Calculated properties

SrYPt2P2 (space group P-3m1, trigonal) was studied in HISS, where its calculated band gap E_g equals 0.00 eV.
Cs2SnBrI3 (space group Immm) was studied in r²SCAN+D3(BJ), where its calculated band gap E_g equals 1.11 eV.
Within r²SCAN+D3(BJ), Mg2SeI2 (space group P-3m1, trigonal) is found to have a calculated band gap E_g of 3.08 eV.
A (110) film of CuGeP2 (about 8 Å thick (on the ordered crystal's own axes), with As for the outermost P) was studied in LDA, where its calculated band gap E_g equals 0.00 eV.
Within HSE06, ordered Hg0.4Zn0.6Se (space group Imm2, orthorhombic) is found to have a calculated band gap E_g of 1.10 eV.
Mg2Cd3S3Te2(11-20) (space group R3m, rhombohedral) (4.3 Å thick layer) was studied in SCAN+rVV10, where its calculated band gap E_g equals 2.79 eV.
Hf2AlB6(10-10) (space group P6/mmm, hexagonal) (18.5 Å thick layer) was studied in HSE06, where its calculated band gap E_g equals 0.00 eV.
A film, in (10-10) orientation, of Nb2RuAl3 (≈13-Å-thick layer with the outermost Al substituted by Si, indices in the ordered crystal's lattice basis) was studied in HISS+SOC, where its calculated band gap E_g equals 0.00 eV.
The (11-20) surface of MgTi5 (space group P-6m2) (7.3 Å film) was studied in HISS, where its calculated band gap E_g equals 0.00 eV.
TiNb2Ru3(11-20) (space group P-3m1, trigonal) (8.8 Å thick layer) was studied in HSE12, where its calculated band gap E_g equals 0.00 eV.
Ru2IrCo2 (space group Cm) was studied in PBEsol, where its calculated band gap E_g equals 0.00 eV.
orthorhombic BaVS3(010) (5.7 Å thick layer) was studied in r²SCAN (remark: doubtful: this method may have relaxed the cell to another structure than the given one), where its calculated band gap E_g equals 0.86 eV.
Mg2Cd2S3Se(010) (space group Cm, monoclinic) (6.2 Å thick layer) was studied in sX-LDA, where its calculated band gap E_g equals 2.92 eV.
Within B1WC, Rb2CdNiF6 (space group Fm-3m) (remark: not the ground state) is found to have a calculated band gap E_g of 4.53 eV.
A 2D slab of AuTlBr4 (space group C2/m, monoclinic) (4 ML) was studied in HISS+SOC, where its calculated band gap E_g equals 1.88 eV.
Lu2ZrO5(001) (space group Cmcm, orthorhombic) (10.7 Å thick layer) was studied in HISS+SOC, where its calculated band gap E_g equals 5.12 eV.
A (100) film of Ti7Nb3 (about 13 Å thick (on the ordered crystal's own axes)) was studied in HSE06, where its calculated band gap E_g equals 0.00 eV.
Hf2AlSi2(100) (space group Immm, orthorhombic) (7.7 Å thick layer) was studied in PBEsol, where its calculated band gap E_g equals 0.00 eV.
Within HSE12s, ordered Sc0.5Ga0.5N(010) (space group C2/m, monoclinic) (7.7 Å thick layer) (remark: doubtful: the cell's symmetry or starting geometry may have kept it from a lower structure) is found to have a calculated band gap E_g of 1.42 eV.
IrNiSi (space group F-43m, cubic) was studied in HSE06, where its calculated band gap E_g equals 0.00 eV.
Y6CSe3S2 (space group C2/m) was studied in PBEsol, where its calculated band gap E_g equals 0.00 eV.
A 2D slab of NpO2F2 (space group R-3m, rhombohedral) (2 ML) was studied in HSE12s, where its calculated band gap E_g equals 4.81 eV.
Pb6Sn2Te3SSe4 (space group Cm, monoclinic) was studied in r²SCAN, where its calculated band gap E_g equals 0.63 eV.
Within HSE06, CaLa2P(11-20) (space group R-3m, rhombohedral) (4.0 Å thick layer) is found to have a calculated band gap E_g of 0.00 eV.